adsorbate-free Ru(0001), adsorbed atomic O, adsorbed at a surface density of 0.99 × 10¹⁴ per cm²; r2SCAN on r2SCAN+rVV10 geometries; work function (WF) of the surface with the adsorbed species 5.09 eV
adsorbate-free Mo(110), reacted HCl (split into Cl (on Mo) and H (on Mo)), adsorbed at a surface density of 0.89 × 10¹⁴ per cm²; r2SCAN on r2SCAN+rVV10 geometries (remark: other products may be lower); work function (WF) of the surface with the adsorbed species 4.57 eV